Computed values

the TiRh$_5$(1 0 0) surface (Cmmm) (7.6 Å thick film) was studied in DFT-LDA, where its work function equals 4.78 eV. The (100) surface of ScPd7As2 (I4/mmm) (6.0 Å film) was studied in r²SCAN+D3(BJ), where its work function equals 4.37 eV. Within DFT (PBEsol), the KMnSb(1 0 0) surface (P4/nmm) (4.5 Å thick film) (remark: not the ground state) is found to have a work function of 2.34 eV. Within WC, the CoNi$_2$(0001) surface (P$\bar{3}$m1) (18.0 Å thick film) is found to have a work function of 4.88 eV.